Simulation summary

fcc Co(100)/PaN(100); r2SCAN+rVV10; work per unit area to separate the interface into two free surfaces: 2.97 J/m^2; shortest interfacial contact distance: 2.83 angstrom; interfacial contact potential: 1.76 eV